Formula & Space group & Method & Calculated band gap [eV] \\
\hline
KPH & P1, no. 1 & SCAN & 2.19 \\